Relaxed structures from a DFT study of these cases:
- C on Ga's site with added H near the interface of Al2O3 on GaN(0001)
- C on Ga's site near the interface of Al2O3 on GaN(0001)

They can include metastable forms and reference structures, such as a clean host or a free molecule. Learned potentials proposed many of the starting structures, and made any amorphous part.

A periodic cell (Al52CGa74H4N75O79, charge +3), relaxed in r2SCAN:
285
Lattice="11.4785 0 0 -0.4415 11.47 0 -0.3313 -0.3754 23.6772" pbc="T T T"
N 5.595 3.255 0.003
N 0.802 10.109 0.033
N 8.736 2.469 0.121
N 2.523 4.028 0.091
N 10.951 4.806 0.143
N 7.865 5.514 0.082
N 6.539 0.179 0.238
N 0.337 1.707 0.184
N 4.742 6.283 0.202
N 6.978 8.561 0.182
N 3.909 9.367 0.2
N 1.684 7.078 0.268
N 10.051 7.843 0.309
N 9.152 10.891 0.298
Ga 5.162 1.497 0.662
Ga 2.161 2.212 0.688
Ga 7.354 3.753 0.676
Ga 2.554 10.644 0.722
Ga 8.3 0.741 0.845
Ga 10.472 3.024 0.756
Ga 4.31 4.483 0.755
Ga 1.221 5.265 0.809
Ga 9.579 6.026 0.82
Ga 6.552 6.764 0.787
Ga 3.469 7.588 0.84
Ga 0.346 8.386 0.806
Ga 5.674 9.835 0.826
Ga 10.967 11.356 0.773
Ga 8.699 9.088 0.908
N 5.199 1.459 2.666
N 2.112 2.229 2.673
N 10.499 2.985 2.719
N 7.406 3.747 2.692
N 4.305 4.509 2.729
N 2.567 10.651 2.69
N 10.952 11.404 2.721
N 8.295 0.694 2.78
N 1.218 5.309 2.785
N 9.629 6.052 2.806
N 6.518 6.8 2.761
N 3.391 7.575 2.815
N 0.371 8.389 2.753
N 5.667 9.853 2.775
N 8.771 9.073 2.869
Ga 3.444 0.961 3.326
Ga 0.358 1.713 3.347
Ga 5.647 3.229 3.328
Ga 6.514 0.191 3.362
Ga 8.728 2.486 3.367
Ga 2.548 3.998 3.354
Ga 10.937 4.744 3.388
Ga 7.842 5.517 3.361
Ga 4.745 6.29 3.372
Ga 1.607 7.1 3.422
Ga 10.149 7.82 3.416
Ga 6.982 8.571 3.417
Ga 3.878 9.378 3.363
Ga 0.82 10.165 3.382
Ga 9.196 10.895 3.392
N 6.521 0.179 5.314
N 3.448 0.986 5.288
N 0.346 1.715 5.308
N 8.729 2.463 5.326
N 5.642 3.252 5.294
N 2.524 4.026 5.32
N 10.922 4.716 5.345
N 7.849 5.546 5.321
N 4.686 6.333 5.331
N 3.873 9.365 5.319
N 0.844 10.307 5.265
N 9.202 10.875 5.343
N 7.044 8.578 5.365
N 1.338 7.204 5.503
N 10.432 7.798 5.503
Ga 5.205 1.462 5.947
Ga 4.306 4.517 5.937
Ga 2.564 10.66 5.946
Ga -0.083 -0.078 5.978
Ga 8.286 0.671 5.963
Ga 2.103 2.21 5.968
Ga 10.484 2.933 5.994
Ga 7.404 3.74 5.959
Ga 1.169 5.194 6.029
Ga 9.604 5.946 6.005
Ga 6.505 6.811 5.963
Ga 3.366 7.629 5.99
Ga 8.823 9.11 6.015
Ga 5.663 9.865 5.957
C 0.214 7.797 6.156
N 0.292 8.099 7.522
N -0.085 -0.12 7.925
N 8.291 0.649 7.91
N 5.174 1.435 7.889
N 2.091 2.179 7.924
N 10.51 2.922 7.944
N 7.409 3.72 7.901
N 4.307 4.496 7.871
N 9.587 5.972 7.922
N 6.529 6.8 7.896
N 3.413 7.563 7.903
N 8.767 9.075 7.931
N 5.632 9.865 7.896
N 2.539 10.605 7.891
N 1.202 5.211 7.962
Ga 5.631 3.215 8.514
Ga 4.764 6.28 8.499
Ga 1.686 7.001 8.528
Ga 10.026 7.745 8.543
Ga 6.968 8.6 8.525
Ga 3.872 9.352 8.544
Ga 0.804 10.118 8.538
Ga 6.511 0.186 8.56
Ga 3.427 0.92 8.582
Ga 0.348 1.652 8.641
Ga 8.727 2.427 8.559
Ga 2.579 3.943 8.56
Ga 10.888 4.706 8.613
Ga 7.814 5.503 8.578
Ga 9.187 10.871 8.592
N 5.626 3.24 10.43
N 4.769 6.306 10.408
N 6.981 8.656 10.443
N 6.481 0.237 10.495
N 3.391 0.906 10.523
N 8.736 2.433 10.486
N 2.597 3.958 10.502
N 7.804 5.524 10.522
N 1.675 7.02 10.489
N 10.08 7.739 10.477
N 3.849 9.36 10.464
N 0.787 9.969 10.483
N 9.21 10.874 10.518
N 0.344 1.611 10.617
N 10.867 4.722 10.56
Ga 1.217 5.203 11.004
Ga 7.386 3.707 11.064
Ga 4.37 4.542 11.087
Ga 6.494 6.858 11.089
Ga 3.473 7.576 11.079
Ga 8.768 9.094 11.084
Ga 5.622 9.915 11.08
Ga 8.269 0.654 11.195
Ga 5.139 1.504 11.175
Ga 2.119 2.195 11.214
Ga 10.471 2.904 11.169
Ga 0.328 8.213 11.243
Ga 2.526 10.588 11.19
Ga 9.529 6.008 11.282
Ga -0.516 11.245 11.284
H 8.291 0.559 12.725
O 1.116 5.034 12.825
O 6.57 7.399 12.831
O 4.78 1.923 12.939
O 7.317 3.348 12.87
O 4.787 4.776 12.909
O 3.865 7.507 12.87
O 9.084 8.933 12.893
O 5.3 10.019 12.874
O 1.835 2.45 13.032
O 2.531 10.815 13.05
O 10.4 3.003 13.081
O 9.033 6.128 13.118
O 0.232 7.832 13.12
O -0.235 10.676 13.052
Al 8.131 7.67 13.67
Al 5.607 3.296 13.755
Al 0.517 3.598 13.8
Al 5.278 8.412 13.816
Al 8.727 2.907 13.9
Al 4.04 6.072 13.911
Al 0.856 6.38 13.941
Al 4.125 10.942 13.955
Al 10.567 9.181 14.073
Al 1.128 11.105 14.296
Al 2.854 2.376 14.51
O 8.672 1.327 14.737
O -0.268 5.226 14.822
O 2.444 6.189 14.754
O 6.964 8.641 14.842
Al 9.355 5.741 14.91
O 5.566 0.482 15.005
O 4.129 3.579 14.977
O 4.233 9.448 14.969
O 5.081 6.883 15.051
O 9.657 7.628 15.081
O 3.095 0.696 15.156
O 0.44 0.755 15.186
O 6.676 2.98 15.216
O 8.987 4.029 15.183
O 0.701 9.58 15.205
O 9.442 10.249 15.189
O 1.38 3.123 15.347
Al 10.16 0.504 15.376
Al 7.051 1.178 15.595
O 7.536 5.961 15.627
Al 7.963 9.655 15.934
Al 6.505 7.334 16.121
Al 7.467 4.239 16.277
Al 4.535 0.845 16.5
Al 2.441 6.509 16.499
Al 0.636 1.995 16.64
Al -0.137 5.105 16.637
O 7.28 11.111 16.568
Al 4.333 3.966 16.707
Al 4.08 9.179 16.663
O 10.337 1.488 16.827
O 0.745 6.577 16.841
O 2.613 8.225 16.847
Al 0.97 9.048 16.874
O 9.741 5.838 16.955
Al 9.617 7.621 17.019
O 7.97 8.282 17.07
O 6.165 1.455 17.208
O 3.813 2.364 17.254
O 5.914 4.541 17.336
O 5.337 8.072 17.349
O 3.211 5.208 17.409
O 10.753 8.92 17.427
O 0.047 3.6 17.513
O 3.99 10.77 17.469
O 8.5 3.838 17.771
Al 9.541 2.466 18.032
Al 7.15 0.375 18.087
O 1.535 1.412 18.123
O 1.549 9.847 18.461
Al 9.057 5.374 18.698
O 8.495 1.195 18.772
Al 3.259 2.313 18.93
O 9.691 7.227 19.005
Al 5.075 7.688 19.06
Al 10.271 9.327 19.105
Al 1.535 -0.026 19.194
Al 5.883 4.647 19.155
O 5.911 10.806 19.264
O -0.629 11.042 19.298
Al 0.306 3.49 19.389
O 2.136 3.683 19.385
Al 2.925 5.331 19.375
O 4.646 6.02 19.416
O 1.658 6.649 19.448
O 3.75 8.822 19.446
O 8.686 10.133 19.393
Al 4.1 10.663 19.366
O 10.563 2.216 19.496
O 10.692 4.97 19.477
O 3.398 0.613 19.615
Al 1.941 8.453 19.646
Al 9.867 0.518 19.692
O 4.802 3.286 19.654
O 7.517 5.211 19.706
Al -0.206 6.682 19.828
Al 7.11 9.695 19.88
O 6.495 8.101 19.954
O 0.104 8.522 20.086
O 1.58 -0.275 21.136
O 0.526 3.629 21.332
O 3.038 5.162 21.318
O 3.982 10.631 21.343
O 9.325 0.644 21.431
O 6.716 2.091 21.368
Al 5.224 2.958 21.51
O 2.034 8.646 21.479
O 3.414 2.304 21.578
O 8.95 3.87 21.602
O 5.796 4.777 21.575
Al 7.59 5.138 21.627
O 10.786 6.336 21.578
Al 3.169 0.47 21.652
O 8.016 6.919 21.749
Al 0.473 9.598 21.745
O 7.232 9.764 21.657
O 4.836 7.647 21.776
O 10.026 9.27 21.771
Al 8.34 2.142 21.896
Al 2.232 3.659 21.851
Al 10.6 4.537 21.911
Al 6.63 8.074 21.893
Al 4.473 5.907 22
Al 3.663 9.006 22.002
Al 9.623 7.537 22.148
Al 8.759 10.483 22.142
H -0.01 1.316 22.838
H 6.24 -0.232 22.893
H 1.363 6.723 22.923
N 3.096 0.53 23.653

A periodic cell (Al52CGa74H4N75O79, net moment 1 μB), relaxed in r2SCAN:
285
Lattice="11.4785 0 0 -0.4415 11.47 0 -0.3313 -0.3754 23.6772" pbc="T T T"
N 8.752 2.448 0.121
N 2.541 3.986 0.077
N 10.963 4.777 0.138
N 7.888 5.493 0.057
N 0.806 10.073 0.051
N 6.551 0.164 0.244
N 0.345 1.663 0.219
N 4.772 6.25 0.167
N 1.706 7.043 0.242
N 6.987 8.549 0.17
N 3.916 9.361 0.201
N 10.066 7.824 0.304
N 9.173 10.875 0.316
Ga 5.168 1.474 0.686
Ga 2.17 2.179 0.712
Ga 7.37 3.735 0.687
Ga 10.488 2.997 0.781
Ga 4.327 4.456 0.754
Ga 1.244 5.225 0.802
Ga 9.6 6.007 0.836
Ga 6.575 6.74 0.782
Ga 3.503 7.557 0.817
Ga 0.371 8.333 0.839
Ga 5.684 9.818 0.838
Ga 2.546 10.608 0.774
Ga 10.987 11.309 0.842
Ga 8.311 0.725 0.863
Ga 8.711 9.065 0.923
N 5.181 1.427 2.68
N 2.122 2.174 2.679
N 10.514 2.957 2.732
N 7.414 3.736 2.691
N 4.324 4.475 2.713
N 1.249 5.225 2.726
N 6.56 6.78 2.738
N 3.476 7.545 2.738
N 8.293 0.689 2.789
N 9.654 6.043 2.806
N 0.406 8.283 2.767
N 5.667 9.845 2.773
N 2.518 10.582 2.759
N 10.979 11.33 2.798
N 8.769 9.068 2.861
Ga 5.653 3.206 3.34
Ga 6.51 0.177 3.376
Ga 3.424 0.901 3.361
Ga 0.367 1.678 3.369
Ga 8.737 2.484 3.38
Ga 2.566 3.951 3.364
Ga 10.974 4.739 3.39
Ga 7.876 5.51 3.38
Ga 4.789 6.258 3.362
Ga 1.726 6.992 3.435
Ga 6.977 8.557 3.415
Ga 3.882 9.327 3.374
Ga 9.178 10.885 3.419
Ga 10.157 7.825 3.465
Ga 0.781 10.014 3.478
N 6.5 0.178 5.323
N 3.372 0.838 5.322
N 0.342 1.669 5.326
N 8.741 2.486 5.334
N 5.661 3.207 5.301
N 2.571 3.904 5.316
N 10.971 4.745 5.339
N 7.942 5.571 5.334
N 4.835 6.262 5.309
N 1.803 6.902 5.291
N 3.866 9.326 5.321
N 6.985 8.593 5.356
N 9.143 10.919 5.361
N 10.303 8.013 5.513
N 0.587 9.858 5.519
Ga 5.153 1.425 5.947
Ga 4.324 4.489 5.912
Ga 1.274 5.248 5.945
Ga 3.441 7.516 5.912
Ga 11.33 -0.075 6.023
Ga 8.252 0.714 5.973
Ga 2.102 2.16 5.982
Ga 10.512 2.97 5.981
Ga 7.427 3.77 5.953
Ga 9.728 6.079 5.99
Ga 6.566 6.797 5.96
Ga 8.73 9.151 6.004
Ga 5.622 9.865 5.96
Ga 2.491 10.508 5.998
C -0.002 8.653 6.155
N 0.222 8.432 7.599
N 8.258 0.699 7.924
N 5.147 1.46 7.893
N 2.076 2.206 7.941
N 10.498 2.973 7.941
N 7.401 3.764 7.902
N 4.302 4.519 7.86
N 1.198 5.261 7.928
N 9.606 6.051 7.92
N 6.53 6.831 7.902
N 3.421 7.589 7.871
N 8.715 9.136 7.938
N 5.604 9.899 7.906
N 2.499 10.626 7.927
N 11.355 -0.052 7.962
Ga 1.63 7.093 8.384
Ga 8.719 2.477 8.547
Ga 5.618 3.246 8.498
Ga 2.559 3.994 8.525
Ga 4.748 6.308 8.474
Ga 10.023 7.835 8.532
Ga 6.939 8.634 8.523
Ga 3.842 9.365 8.532
Ga 6.482 0.219 8.56
Ga 3.4 0.938 8.578
Ga 0.328 1.7 8.636
Ga 10.898 4.766 8.569
Ga 7.832 5.549 8.554
Ga 0.74 10.12 8.56
Ga 9.152 10.918 8.598
N 5.614 3.266 10.429
N 4.756 6.333 10.398
N 1.651 7.071 10.435
N 6.462 0.267 10.506
N 3.377 0.938 10.532
N 8.723 2.473 10.484
N 2.582 3.997 10.486
N 10.857 4.763 10.541
N 7.797 5.555 10.515
N 10.058 7.784 10.486
N 6.963 8.685 10.451
N 3.832 9.389 10.467
N 0.769 10.027 10.523
N 9.187 10.913 10.537
N 0.326 1.653 10.626
Ga 7.374 3.741 11.049
Ga 1.208 5.257 10.952
Ga 3.447 7.597 11.041
Ga 10.46 2.951 11.141
Ga 4.357 4.572 11.059
Ga 6.482 6.885 11.06
Ga 8.752 9.128 11.076
Ga 5.605 9.94 11.063
Ga 8.25 0.694 11.186
Ga 5.121 1.536 11.17
Ga 2.105 2.236 11.186
Ga 9.523 6.045 11.248
Ga 0.321 8.252 11.214
Ga 2.512 10.62 11.181
Ga -0.531 11.285 11.282
H 8.271 0.639 12.719
O 1.105 5.061 12.796
O 6.552 7.399 12.825
O 7.307 3.384 12.873
O 4.758 4.788 12.905
O 3.841 7.517 12.855
O 9.063 8.959 12.9
O 5.302 10.021 12.875
O 4.766 1.947 12.954
O 1.838 2.478 13.024
O 10.397 3.025 13.075
O 9.023 6.149 13.114
O 0.22 7.863 13.122
O -0.257 10.705 13.07
O 2.532 10.839 13.064
Al 8.114 7.681 13.643
Al 5.6 3.322 13.744
Al 0.522 3.615 13.772
Al 5.261 8.408 13.792
Al 8.726 2.916 13.878
Al 4.013 6.085 13.894
Al 0.84 6.396 13.911
Al 4.133 10.934 13.943
Al 10.557 9.197 14.052
Al 1.122 11.128 14.283
Al 2.863 2.399 14.492
O 8.664 1.346 14.747
O -0.279 5.246 14.809
O 2.419 6.205 14.752
O 6.957 8.637 14.84
Al 9.343 5.753 14.894
O 5.553 0.476 15.01
O 4.126 3.602 14.991
O 5.064 6.884 15.04
O 4.224 9.442 14.965
O 9.658 7.635 15.088
O 3.075 0.734 15.182
O 0.428 0.78 15.163
O 6.657 2.986 15.223
O 8.979 4.036 15.171
O 0.708 9.617 15.215
O 9.44 10.252 15.195
O 1.372 3.144 15.338
Al 10.152 0.507 15.36
Al 7.037 1.184 15.591
O 7.52 5.954 15.63
Al 7.961 9.648 15.93
Al 6.493 7.33 16.106
Al 7.467 4.234 16.281
Al 4.518 0.846 16.498
Al 2.42 6.495 16.502
Al 0.637 1.981 16.622
Al -0.159 5.072 16.62
O 7.27 11.104 16.558
Al 4.348 3.968 16.72
Al 4.067 9.166 16.657
O 10.336 1.448 16.832
O 2.587 8.22 16.839
O 9.727 5.833 16.945
O 0.745 6.504 16.902
Al 0.976 9.102 16.88
Al 9.623 7.619 17.013
O 7.971 8.277 17.067
O 6.162 1.447 17.21
O 3.823 2.369 17.275
O 5.328 8.06 17.341
O 5.928 4.531 17.364
O 3.234 5.22 17.409
O 10.767 8.914 17.429
O 0.005 3.561 17.496
O 3.987 10.76 17.46
O 8.513 3.822 17.763
Al 9.567 2.458 18.025
Al 7.157 0.37 18.081
O 1.518 1.388 18.102
O 1.558 9.855 18.47
Al 9.067 5.365 18.689
O 8.505 1.189 18.765
Al 3.311 2.319 18.966
O 9.702 7.227 18.994
Al 5.081 7.683 19.061
Al 10.276 9.308 19.115
Al 1.54 -0.019 19.202
Al 5.902 4.638 19.196
O 2.144 3.675 19.346
O 5.914 10.801 19.257
O -0.623 11.024 19.313
Al 0.317 3.478 19.38
O 10.715 4.966 19.433
Al 2.936 5.322 19.376
O 4.659 6.014 19.421
O 3.752 8.815 19.422
O 8.687 10.123 19.362
Al 4.098 10.655 19.362
O 10.575 2.201 19.499
O 1.681 6.643 19.463
O 3.398 0.603 19.598
Al 9.871 0.504 19.691
O 4.819 3.269 19.671
O 7.546 5.207 19.705
Al 1.947 8.448 19.652
Al -0.192 6.668 19.815
O 6.502 8.103 19.945
Al 7.119 9.695 19.882
O 0.117 8.503 20.08
O 1.587 -0.283 21.145
O 6.745 2.076 21.346
O 0.545 3.631 21.311
O 3.06 5.129 21.303
O 3.985 10.62 21.329
O 9.338 0.624 21.428
O 5.822 4.764 21.537
O 2.047 8.65 21.475
O 3.418 2.276 21.558
Al 5.253 2.931 21.559
O 8.973 3.85 21.586
O 10.785 6.311 21.558
Al 3.171 0.449 21.691
Al 7.618 5.127 21.655
O 8.03 6.918 21.734
O 7.255 9.759 21.653
O 4.841 7.642 21.758
O 10.037 9.258 21.758
Al 0.484 9.589 21.776
Al 8.357 2.127 21.91
Al 2.246 3.636 21.868
Al 10.616 4.514 21.934
Al 6.643 8.069 21.904
Al 4.493 5.89 21.985
Al 3.671 9.003 22.023
Al 9.638 7.52 22.156
Al 8.78 10.473 22.169
H 6.254 -0.237 22.9
H -0.014 1.247 22.875
H 1.371 6.696 22.899
N 3.101 0.491 23.669
N 5.278 2.852 23.658

A periodic cell (Al52CGa74H4N75O79, charge +2, net moment 1 μB), relaxed in r2SCAN:
285
Lattice="11.4785 0 0 -0.4415 11.47 0 -0.3313 -0.3754 23.6772" pbc="T T T"
N 3.406 0.883 -0.001
N 7.839 5.492 0.044
N 8.734 2.457 0.119
N 2.505 4.011 0.105
N 10.951 4.78 0.139
N 0.785 10.082 0.052
N 6.53 0.175 0.237
N 0.329 1.671 0.228
N 4.725 6.268 0.189
N 6.944 8.551 0.153
N 3.885 9.364 0.211
N 1.67 7.061 0.269
N 10.022 7.823 0.295
N 9.156 10.892 0.299
Ga 5.146 1.483 0.67
Ga 2.149 2.198 0.713
Ga 7.338 3.73 0.664
Ga 8.293 0.733 0.846
Ga 10.468 3.001 0.771
Ga 4.298 4.465 0.755
Ga 1.212 5.252 0.823
Ga 9.554 5.986 0.781
Ga 6.538 6.747 0.764
Ga 3.462 7.575 0.832
Ga 0.319 8.351 0.802
Ga 5.658 9.831 0.816
Ga 2.526 10.625 0.755
Ga 10.966 11.318 0.824
Ga 8.662 9.086 0.863
N 5.167 1.433 2.674
N 2.099 2.215 2.699
N 10.507 2.956 2.737
N 7.379 3.712 2.678
N 4.287 4.49 2.728
N 9.585 5.984 2.738
N 6.504 6.784 2.736
N 8.288 0.686 2.782
N 1.215 5.311 2.806
N 3.396 7.573 2.8
N 0.302 8.316 2.754
N 8.695 9.092 2.791
N 5.639 9.86 2.761
N 2.507 10.608 2.758
N 10.972 11.33 2.804
Ga 3.415 0.94 3.34
Ga 5.622 3.21 3.325
Ga 7.81 5.482 3.34
Ga 4.738 6.271 3.348
Ga 10.012 7.78 3.31
Ga 6.504 0.19 3.359
Ga 0.353 1.676 3.37
Ga 8.72 2.481 3.363
Ga 2.531 3.995 3.373
Ga 10.925 4.74 3.379
Ga 1.621 7.11 3.416
Ga 6.936 8.565 3.386
Ga 3.874 9.369 3.366
Ga 0.788 10.029 3.428
Ga 9.168 10.873 3.388
N 9.8 7.709 5.235
N 6.527 0.193 5.315
N 3.395 0.935 5.31
N 0.364 1.61 5.338
N 8.748 2.466 5.326
N 5.616 3.224 5.294
N 2.495 4.051 5.342
N 10.942 4.733 5.342
N 7.807 5.492 5.301
N 4.715 6.3 5.311
N 6.946 8.582 5.337
N 3.892 9.379 5.325
N 9.2 10.862 5.344
N 1.475 7.367 5.506
N 0.804 9.732 5.512
Ga 4.298 4.502 5.936
Ga 6.518 6.79 5.944
Ga 8.298 0.686 5.962
Ga 5.187 1.449 5.952
Ga 2.09 2.223 5.99
Ga 10.519 2.921 5.984
Ga 7.389 3.712 5.951
Ga 1.164 5.309 6.037
Ga 9.573 5.945 5.959
Ga 3.499 7.623 5.984
Ga 8.708 9.109 5.969
Ga 5.661 9.892 5.964
Ga 2.626 10.643 6.012
Ga 10.939 11.31 6.04
C 0.874 8.473 6.164
N 0.554 8.377 7.522
N 8.313 0.667 7.91
N 5.193 1.454 7.893
N 2.108 2.21 7.94
N 10.536 2.946 7.938
N 7.43 3.736 7.897
N 4.326 4.515 7.872
N 9.63 6.008 7.893
N 6.562 6.815 7.883
N 3.472 7.585 7.901
N 8.794 9.099 7.902
N 5.661 9.889 7.903
N 2.578 10.648 7.927
N -0.057 -0.099 7.958
N 1.222 5.269 7.968
Ga 5.65 3.237 8.513
Ga 4.801 6.291 8.502
Ga 1.732 7.043 8.53
Ga 10.02 7.766 8.521
Ga 6.987 8.613 8.521
Ga 6.532 0.212 8.566
Ga 3.449 0.96 8.601
Ga 0.367 1.678 8.647
Ga 8.751 2.45 8.551
Ga 2.592 3.981 8.557
Ga 10.913 4.734 8.598
Ga 7.846 5.518 8.562
Ga 3.904 9.377 8.563
Ga 0.833 10.121 8.57
Ga 9.204 10.89 8.594
N 5.648 3.259 10.43
N 4.799 6.323 10.41
N 7.012 8.667 10.439
N 6.507 0.254 10.503
N 3.414 0.933 10.539
N 8.758 2.454 10.48
N 2.615 3.985 10.503
N 7.835 5.54 10.51
N 1.706 7.048 10.492
N 10.118 7.765 10.454
N 3.878 9.381 10.48
N 0.819 10.004 10.515
N 9.234 10.891 10.519
N 0.365 1.635 10.625
N 10.892 4.744 10.55
Ga 1.239 5.228 10.997
Ga 7.41 3.722 11.058
Ga 4.395 4.559 11.082
Ga 6.527 6.87 11.079
Ga 3.508 7.593 11.081
Ga 8.797 9.113 11.073
Ga 5.659 9.93 11.078
Ga 8.296 0.674 11.19
Ga 5.167 1.525 11.178
Ga 2.142 2.221 11.218
Ga 10.49 2.925 11.16
Ga 0.364 8.243 11.242
Ga 2.557 10.615 11.201
Ga 9.558 6.023 11.267
Ga -0.49 11.268 11.286
H 8.339 0.596 12.72
O 1.119 5.05 12.821
O 6.594 7.4 12.828
O 4.803 1.94 12.94
O 7.33 3.369 12.87
O 4.792 4.787 12.911
O 3.881 7.511 12.877
O 9.107 8.942 12.884
O 5.338 10.011 12.878
O 1.847 2.473 13.041
O 10.408 3.015 13.078
O 9.054 6.139 13.108
O 0.245 7.851 13.122
O -0.219 10.696 13.061
O 2.56 10.831 13.069
Al 8.153 7.68 13.662
Al 5.614 3.311 13.751
Al 0.52 3.612 13.797
Al 5.3 8.399 13.813
Al 8.736 2.909 13.892
Al 4.04 6.073 13.916
Al 0.857 6.391 13.938
Al 4.163 10.919 13.945
Al 10.583 9.202 14.066
Al 1.143 11.134 14.303
Al 2.85 2.401 14.529
O 8.666 1.335 14.744
O -0.27 5.235 14.816
O 2.442 6.202 14.757
O 6.977 8.637 14.841
Al 9.355 5.742 14.905
O 5.553 0.481 15.011
O 4.128 3.602 14.985
O 5.093 6.878 15.05
O 4.251 9.437 14.969
O 9.661 7.63 15.08
O 3.066 0.729 15.188
O 0.429 0.777 15.172
O 6.669 2.986 15.22
O 8.991 4.028 15.18
O 0.71 9.609 15.213
O 9.444 10.251 15.188
Al 10.153 0.506 15.371
O 1.368 3.144 15.357
Al 7.04 1.182 15.596
O 7.539 5.956 15.629
Al 7.967 9.654 15.937
Al 6.512 7.331 16.122
Al 7.468 4.236 16.282
Al 4.519 0.846 16.5
Al 2.431 6.505 16.506
Al 0.629 1.986 16.637
Al -0.147 5.083 16.631
O 7.272 11.108 16.565
Al 4.341 3.971 16.717
Al 4.078 9.173 16.662
O 10.333 1.458 16.838
O 2.599 8.228 16.843
O 0.745 6.537 16.867
Al 0.975 9.084 16.882
O 9.737 5.834 16.95
Al 9.624 7.616 17.017
O 7.976 8.278 17.07
O 6.156 1.453 17.208
O 3.812 2.37 17.261
O 5.334 8.065 17.348
O 5.92 4.539 17.354
O 3.22 5.215 17.411
O 10.76 8.916 17.426
O 0.008 3.575 17.509
O 3.981 10.765 17.465
O 8.504 3.831 17.768
Al 9.553 2.464 18.029
Al 7.146 0.376 18.086
O 1.525 1.402 18.117
O 1.548 9.854 18.471
Al 9.054 5.367 18.697
O 8.493 1.196 18.768
Al 3.265 2.314 18.94
O 9.69 7.225 19
Al 5.064 7.684 19.061
Al 10.266 9.319 19.107
Al 1.529 -0.021 19.204
Al 5.878 4.64 19.18
O 5.903 10.808 19.264
O -0.634 11.034 19.303
Al 0.303 3.482 19.389
O 2.125 3.681 19.359
Al 2.918 5.324 19.377
O 4.637 6.017 19.423
O 3.74 8.821 19.437
O 8.678 10.128 19.376
Al 4.088 10.661 19.367
O 10.563 2.207 19.501
O 10.695 4.966 19.463
O 1.66 6.647 19.455
O 3.386 0.609 19.615
Al 9.861 0.513 19.688
O 4.789 3.275 19.663
O 7.519 5.204 19.706
Al 1.935 8.451 19.652
Al -0.206 6.674 19.823
O 6.482 8.106 19.95
Al 7.105 9.698 19.879
O 0.1 8.514 20.084
O 1.567 -0.28 21.148
O 0.526 3.623 21.324
O 3.025 5.142 21.317
O 3.967 10.626 21.347
O 9.323 0.638 21.425
O 6.718 2.094 21.361
Al 5.219 2.945 21.536
O 5.784 4.773 21.55
O 2.024 8.645 21.482
O 3.395 2.29 21.583
O 8.952 3.862 21.595
Al 7.582 5.127 21.635
O 10.778 6.323 21.571
Al 3.152 0.461 21.677
O 8.004 6.916 21.733
O 7.237 9.76 21.654
O 4.813 7.644 21.764
O 10.022 9.262 21.765
Al 0.462 9.59 21.76
Al 8.339 2.137 21.899
Al 2.221 3.646 21.876
Al 10.6 4.521 21.917
Al 6.615 8.069 21.882
Al 4.459 5.899 21.992
Al 3.647 9.005 22.018
Al 9.611 7.524 22.137
Al 8.763 10.483 22.146
H 6.233 -0.226 22.892
H -0.025 1.256 22.883
H 1.348 6.7 22.925
N 5.243 2.863 23.667
